Calculated properties

Compound & Space group & Method & Remark & Energy of formation [eV/atom] \\
\hline
tetragonal FeNi3 & I4/mmm & LDA & doubtful: it includes the strain energy of another functional's geometry & -0.02 \\
W2Nb4C5Si & P3m1 & AM05 & doubtful: it includes the strain energy of another functional's geometry & -0.21 \\